First-principles data

polar orthorhombic (Pca21) HfO$_{2}$ with Mg on 3.12% of the cation sites and Ta on 6.25% of the cation sites, zero stress, single Hf$_{29}$Ta$_{2}$MgO$_{64}$ SQS, homogeneous polarization switching via Pbcm, O ions crossing the cation planes
functional: DFT-r2SCAN
remark: the same calculation in r2SCAN+rVV10 missed its lab check; real films switch at far lower fields
intrinsic coercive field from the maximum slope of the switching path, forward: 18.0 MV/cm
intrinsic coercive field from the maximum slope of the switching path, backward: 18.3 MV/cm

HfO$_{2}$ (orthorhombic, Pca21, polar) with 3.12% of the anions replaced by N and 3.12% by F, Pbcm-mediated uniform switching, O displaced through the metal planes, Hf$_{32}$O$_{60}$N$_{2}$F$_{2}$ supercell, no external stress
functional: DFT (LDA)
remark: the same calculation in r2SCAN+rVV10 missed its lab check; real films switch at far lower fields
intrinsic coercive field from the maximum slope of the switching path, forward: 21.1 MV/cm
intrinsic coercive field from the maximum slope of the switching path, backward: 20.9 MV/cm

La/H co-substituted polar orthorhombic ZrO$_{2}$, La at 3.12% of the cation sublattice and H at 1.56% of the anion sublattice, zero stress, single Zr$_{31}$LaO$_{63}$H SQS, homogeneous polarization switching via Pbcm, O ions crossing the cation planes
functional: DFT-PBEsol
remark: the same calculation in r2SCAN+rVV10 missed its lab check; real films switch at far lower fields
intrinsic coercive field from the maximum slope of the switching path, forward: 14.2 MV/cm
intrinsic coercive field from the maximum slope of the switching path, backward: 14.3 MV/cm

wurtzite Zn$_{0.67}$Mg$_{0.33}$O doped with 8.33% Ca on the cation sites, no applied stress, one quasirandom Zn$_{28}$Mg$_{16}$Ca$_{4}$O$_{48}$ supercell, single-domain homogeneous reversal by way of the h-BN-type structure
functional: DFT-r2SCAN
remark: the same calculation in r2SCAN+rVV10 missed its lab check; real films switch at far lower fields
intrinsic coercive field from the maximum slope of the switching path, forward: 10.7 MV/cm
intrinsic coercive field from the maximum slope of the switching path, backward: 11.2 MV/cm

polar orthorhombic ZrO$_{2}$ (S.G. 29, Pca21), 3.12% O site vacancies, uncompensated, (111) orientation, 0% equibiaxial strain, Zr$_{32}$O$_{62}$ simulation cell, homogeneous P reversal via Pbcm, O traversing the metal-ion planes
functional: DFT-PBEsol
remark: the same calculation in r2SCAN+rVV10 missed its lab check; real films switch at far lower fields
intrinsic coercive field from the maximum slope of the switching path, forward: 13.7 MV/cm
intrinsic coercive field from the maximum slope of the switching path, backward: 13.5 MV/cm

Pca2₁ HfO$_{2}$ with 12.5% Y on cation sites, compensated by vacancies on 3.12% of O sites, film orientation (111), biaxial strain -2%, one Hf$_{28}$Y$_{4}$O$_{62}$ SQS, switching path: uniform, via Pbcm, oxygen through the cation planes
functional: DFT-PBEsol
remark: the same calculation in r2SCAN+rVV10 missed its lab check; real films switch at far lower fields
intrinsic coercive field from the maximum slope of the switching path, forward: 19.5 MV/cm
intrinsic coercive field from the maximum slope of the switching path, backward: 25.6 MV/cm

polar orthorhombic (Pca21) Hf0.5Zr0.5O2 with Eu on 6.25% of the cation sites and compensating vacancies on 1.56% of the O sites, stress-free, one quasi-random Hf15Zr15Eu2O63 cell, uniform polarization reversal with the polar and spacer layers swapping roles
functional: r²SCAN+rVV10
remark: this method missed its lab check; real films switch at far lower fields
intrinsic coercive field from the maximum slope of the switching path, forward: 10.8 MV/cm
intrinsic coercive field from the maximum slope of the switching path, backward: 7.5 MV/cm

Hf$_{0.5}$Zr$_{0.5}$O$_{2}$ in the polar orthorhombic Pca2_1 phase, ε = +1% (biaxial), (011) film, Hf$_{16}$Zr$_{16}$O$_{64}$ SQS supercell, uniform P reversal along the tetragonal-mediated path
functional: r²SCAN+rVV10
remark: this method missed its lab check; real films switch at far lower fields
intrinsic coercive field from the maximum slope of the switching path, forward: 14.3 MV/cm
intrinsic coercive field from the maximum slope of the switching path, backward: 14.0 MV/cm

wurtzite GaN with Zn on 16.7% of the cation sites and Ti on 16.7% of the cation sites, (0001) film at -2% biaxial strain, one quasi-random Ga32Zn8Ti8N48 cell, uniform polarization reversal through the layered hexagonal structure
functional: DFT-r2SCAN
remark: the same calculation in r2SCAN+rVV10 missed its lab check; real films switch at far lower fields
intrinsic coercive field from the maximum slope of the switching path, forward: 40.7 MV/cm
intrinsic coercive field from the maximum slope of the switching path, backward: 39.9 MV/cm

polar orthorhombic (Pca21) Hf0.5Zr0.5O2 with Al on 6.25% of the cation sites and Cl on 3.12% of the anion sites, stress-free, one quasi-random Hf15Zr15Al2O62Cl2 cell, uniform polarization reversal with the polar and spacer layers swapping roles
functional: DFT-PBEsol
remark: the same calculation in r2SCAN+rVV10 missed its lab check; real films switch at far lower fields
intrinsic coercive field from the maximum slope of the switching path, forward: 9.7 MV/cm
intrinsic coercive field from the maximum slope of the switching path, backward: 2.4 MV/cm

w-Al$_{0.67}$Sc$_{0.33}$N:(Zn,O) with Zn substituting 8.33% of cations and O substituting 8.33% of anions, no applied stress, one quasirandom Al$_{28}$Sc$_{16}$Zn$_{4}$N$_{44}$O$_{4}$ supercell, single-domain homogeneous reversal by way of the h-BN-type structure
functional: DFT (LDA)
remark: the same calculation in r2SCAN+rVV10 missed its lab check; real films switch at far lower fields
intrinsic coercive field from the maximum slope of the switching path, forward: 8.6 MV/cm
intrinsic coercive field from the maximum slope of the switching path, backward: 7.3 MV/cm

polar orthorhombic (Pca21) HfO2 with In on 6.25% of the cation sites and compensating vacancies on 1.56% of the O sites, (001) film at +2% biaxial strain, one quasi-random Hf30In2O63 cell, uniform polarization reversal with oxygen crossing the cation planes, through Pbcm
functional: DFT (LDA)
remark: the same calculation in r2SCAN+rVV10 missed its lab check; real films switch at far lower fields
intrinsic coercive field from the maximum slope of the switching path, forward: 19.3 MV/cm
intrinsic coercive field from the maximum slope of the switching path, backward: 16.8 MV/cm

Pca2₁ ZrO$_{2}$ with 6.25% Tm on cation sites, compensated by vacancies on 1.56% of O sites, cell relaxed to zero stress, single Zr$_{30}$Tm$_{2}$O$_{63}$ SQS, all units switched together via the tetragonal structure
functional: DFT-PBEsol
remark: the same calculation in r2SCAN+rVV10 missed its lab check; real films switch at far lower fields
intrinsic coercive field from the maximum slope of the switching path, forward: 7.5 MV/cm
intrinsic coercive field from the maximum slope of the switching path, backward: 6.3 MV/cm